First-principles data

NiTi3Si4 in Pmc2_1, Ta_Ti (site 3 of 3), x_Ta = 8.33%
functional: PBE
electronic DOS in a window of about ±0.4 eV centered on the Fermi energy: 0.549 states/eV per atom

Ta2ZrC3 in P-3m1, V_C^{0} (site 3 of 4), cell size N_atoms = 36
functional: PBEsol
electronic DOS in a window of about ±0.4 eV centered on the Fermi energy: 0.296 states/eV per atom

HfGeSi in F222
functional: r²SCAN
electronic DOS in a window of about ±0.4 eV centered on the Fermi energy: 0.289 states/eV per atom

ordered W0.5Mo0.5Al5 in P312, Ga_Al (site 5 of 5), sublattice concentration 1/30
functional: PBE
electronic DOS in a window of about ±0.4 eV centered on the Fermi energy: 0.198 states/eV per atom

alpha-zirconium, Zr_i^{0}, cell size N_atoms = 36
functional: LAK
electronic DOS in a window of about ±0.4 eV centered on the Fermi energy: 0.891 states/eV per atom

VGe3 in Pm-3n
functional: LDA
electronic DOS in a window of about ±0.4 eV centered on the Fermi energy: 0.671 states/eV per atom
DOS spin polarization near EF: -13.56 %
largest atomic spin magnetic moment: 1.755 Bohr magnetons

CuAl2 in P-3m1, +2% biaxial strain in the (0001) plane ({111} of the parent cubic lattice)
functional: PBEsol
remark: doubtful
electronic DOS in a window of about ±0.4 eV centered on the Fermi energy: 0.302 states/eV per atom

pyrite-type PtBi2 in Pa-3
functional: r²SCAN
remark: doubtful
electronic DOS in a window of about ±0.4 eV centered on the Fermi energy: 0.303 states/eV per atom

Fe8Mo3Ti in P3m1
functional: r²SCAN
electronic DOS in a window of about ±0.4 eV centered on the Fermi energy: 1.338 states/eV per atom

Sc9B3In2Sn in P-3m1
functional: PBEsol
remark: doubtful
electronic DOS in a window of about ±0.4 eV centered on the Fermi energy: 0.644 states/eV per atom

MoN (molybdenum mononitride) in P6_3/mmc
functional: PBE
electronic DOS in a window of about ±0.4 eV centered on the Fermi energy: 0.405 states/eV per atom

ordered Ta0.5Nb0.5N in Pmm2, P_N (next to 2 Nb and 4 Ta), sublattice concentration 1/16
functional: PBE
electronic DOS in a window of about ±0.4 eV centered on the Fermi energy: 0.105 states/eV per atom

Al3N2P in P3m1
functional: r²SCAN
electronic DOS in a window of about ±0.4 eV centered on the Fermi energy: 0.033 states/eV per atom

Al2Ti5C3 MAX phase
functional: PBE
electronic DOS in a window of about ±0.4 eV centered on the Fermi energy: 0.365 states/eV per atom

TaRuN in P4/nmm, neutral Ru vacancy, 24-atom cell
functional: PBE
electronic DOS in a window of about ±0.4 eV centered on the Fermi energy: 0.585 states/eV per atom

VNbN2 in Pmm2, Sb_Nb, x_Sb = 25%
functional: LDA
remark: doubtful: the average over energy may be far from the value at the Fermi level itself, and can even change the other way
electronic DOS in a window of about ±0.4 eV centered on the Fermi energy: 0.240 states/eV per atom

TaSiC2 in P6_3mc, Ta_Si^{0}, cell size N_atoms = 32
functional: PBE
electronic DOS in a window of about ±0.4 eV centered on the Fermi energy: 0.336 states/eV per atom

Al4As3N in Pm-3m
functional: LDA
remark: doubtful
electronic DOS in a window of about ±0.4 eV centered on the Fermi energy: 0.294 states/eV per atom

eta2-CuAl in C2/m
functional: PBEsol
electronic DOS in a window of about ±0.4 eV centered on the Fermi energy: 0.195 states/eV per atom

breithauptite (nickel monoantimonide) in P6_3/mmc, Fe_Ni, x_Fe = 25%
functional: LAK
electronic DOS in a window of about ±0.4 eV centered on the Fermi energy: 0.629 states/eV per atom

Zn2Mg2BaSi3 in P-4m2
functional: PBEsol
electronic DOS in a window of about ±0.4 eV centered on the Fermi energy: 0.180 states/eV per atom

Hf4CN in Cmmm
functional: PBEsol
electronic DOS in a window of about ±0.4 eV centered on the Fermi energy: 0.482 states/eV per atom

IrO2 in P42/mnm, neutral Ir vacancy, 24-atom cell
functional: PBEsol
electronic DOS in a window of about ±0.4 eV centered on the Fermi energy: 0.543 states/eV per atom

B2CTe, sheet
functional: r²SCAN
electronic DOS in a window of about ±0.4 eV centered on the Fermi energy: 0.222 states/eV per atom